Calculated properties

OFR2 run on Co₇Al₂ [P-3m1, No. 164] finished: net spin moment = 1.1 μB per atom
SCAN run on NaSrTeI [R3m, No. 160], cell parameters taken from NaCaTeI finished: theoretical E_gap = 2.8 eV
GGA-PBEsol run on ordered ZnS₀.₆Te₀.₄ [Imm2, No. 44] finished: bulk modulus B0 = 64 GPa
GGA-PBEsol run on InAsS [P21/m] finished: G_VRH = 31.34 GPa, polycrystalline Young's modulus (Hill) = 80.48 GPa, Poisson's ratio (Voigt–Reuss–Hill average) = 0.284, longitudinal acoustic velocity (polycrystalline average) = 4.245 km/s, transverse sound velocity vt of the polycrystalline aggregate = 2.331 km/s, elastic Debye temperature θD = 279.1 K
rVV10 run on Cu₂WBr₆ [R-3, No. 148] finished: lowest Γ-point phonon frequency excluding acoustic modes (imaginary reported as negative) = 44.25 cm⁻¹
r²SCAN run on MgHg₃SeSTe₂ [Pm, No. 6] (remark: without LO-TO splitting) finished: highest-frequency Γ mode without LO–TO splitting = 303 cm⁻¹
PET-MAD-S 1.6 (machine-learned potential) run on RaCd₂As₂ [P-3m1, No. 164] finished: ΔEf = -0.7 eV per atom
GGA-PBEsol run on Cu2HfAs2 [P-3m1] finished: bulk modulus B0 = 127 GPa
EAM (force field) run on MgCu₅ [P-62m, No. 189] finished: lowest Γ-point phonon frequency excluding acoustic modes (imaginary reported as negative) = 101.6 cm⁻¹
r²SCAN run on SrPt₂ZnAl [I-4m2, No. 119] finished: ΔEf = -0.9 eV per atom
HSE run on Ni₅Au [P4/mmm, No. 123] (remark: doubtful: the run may have ended in a false, metastable or unconverged electronic or spin state; without LO-TO splitting) finished: highest-frequency Γ mode without LO–TO splitting = 422 cm⁻¹
r2SCAN+SOC run on Hf₃ZrTa₄N₄ [I4mm, No. 107] finished: average volume per atom = 14 A^3/atom
r²SCAN run on Ti6PdIn [Pm-3] finished: bulk modulus B0 = 129 GPa
r²SCAN run on ScPtAu [I4mm, No. 107] finished: average volume per atom = 18 A^3/atom
r²SCAN run on Ag2TlBiCl6 [R3], +1% biaxial strain in the (0001) plane finished: strain energy = 0.470 meV per atom, average in-plane stress (tensile positive) = 0.265 GPa
r²SCAN run on BaPt₄Mg [F-43m, No. 216] finished: density of electronic states g(E) within roughly 0.2 eV on either side of the Fermi level = 0.807 states/eV per atom
SevenNet-0 (machine-learned potential) run on Ru₃Al₂Si [P4/mmm, No. 123] (remark: without LO-TO splitting) finished: highest-frequency Γ mode without LO–TO splitting = 330 cm⁻¹
GGA-PBEsol run on baddeleyite-type TiO2 [P21/c], -1.5% biaxial strain in the (001) plane finished: lowest Γ-point phonon frequency excluding acoustic modes (imaginary reported as negative) = 133.3 cm⁻¹
HSE run on CaZnGa [P63/mmc] finished: average volume per atom = 22 A^3/atom
r²SCAN run on SrCa₂LaNi [P4/mmm, No. 123] (remark: without LO-TO splitting) finished: highest-frequency Γ mode without LO–TO splitting = 184 cm⁻¹
GGA-PBEsol run on GaSbTa₂O₈ [P2, No. 3] finished: theoretical E_gap = 2.0 eV
r²SCAN run on In₄AlP₃As₂ [R3m, No. 160] finished: electron effective mass m* = 0.07 m_e
r2SCAN-L run on Fe2P-type Pt₂Ge finished: density of electronic states g(E) within roughly 0.2 eV on either side of the Fermi level = 0.216 states/eV per atom
r²SCAN run on Lu₃ScC₂F₄ [Cm, No. 8] finished: ΔEf = -2.7 eV per atom
r²SCAN run on NaLi₂Zr₃Rh₃Sn₃ [Imm2, No. 44] finished: frequency of the highest optical mode at Γ in the computed cell = 391.3 cm⁻¹, mixing energy relative to LiZrRhSn and NaZrRhSn in the F-43m structure = 4.978 meV per atom
r²SCAN run on PbCd₃TeSSe₂ [Cm, No. 8] finished: electron effective mass m* = 0.31 m_e
mBEEF run on ordered Mg₀.₈Zn₀.₂Se [R3m, No. 160], at a pressure of 6 GPa finished: theoretical E_gap = 3.1 eV
HSE06+D3 run on SiCl₃ [R-3, No. 148] finished: average volume per atom = 32 A^3/atom
MACE-MPA-0 (machine-learned potential) run on LaCuIn₂Si [Imm2, No. 44] (remark: doubtful: it relaxed to a cell whose proportions differ from the given one's by over 8%; without LO-TO splitting) finished: highest-frequency Γ mode without LO–TO splitting = 264 cm⁻¹
LDA run on Zr₄Sn₂CN [P-3m1, No. 164] finished: density of electronic states g(E) within roughly 0.2 eV on either side of the Fermi level = 0.366 states/eV per atom
GGA-PBEsol run on CaIr2SiGe [I4mm], +2% biaxial strain in the (100) plane (remark: without LO-TO splitting) finished: highest-frequency Γ mode without LO–TO splitting = 389 cm⁻¹
HLE16 run on In₅Al₂As₇ [R3m, No. 160] finished: electron effective mass m* = 0.04 m_e